tetragonal FeCo₁₅Ni₄ (P4/mmm)
functional: r2SCAN
mean Bader basin volume (Fe): 10.6 Å³
mean Bader basin volume (Co): 10.7 Å³
mean Bader basin volume (Ni): 11.0 Å³